Computed values

According to r²SCAN, tetragonal Ta4Ru2NiAl9 (P4mm) has a bulk modulus of 167 GPa.
According to HSEsol, Ir3Co4 (R3m) (-1% uniaxial strain along [1-100]) has a magnetic moment of 1.21 μB per atom.
According to Hartree-Fock, monoclinic LaAlTeSe (Pm) (uniaxial [010] strain of -2.25%, laterally clamped) has a calculated band gap of 5.24 eV.
At the rVV10 level, monoclinic C3H5AuClN (P2_1/m) (pressure: 8 GPa) (remark: doubtful: the cell isn't fully relaxed) shows a calculated band gap of 2.46 eV.